DFT results

- ThMn12-type titanium beryllide, neutral V_{Be} center, Be-rich chemical potentials, position 8i, (x, y, z) = (0.35, 0, 0): r²SCAN unrelaxed formation energy 1.82 eV, change of net moment 0.0 μB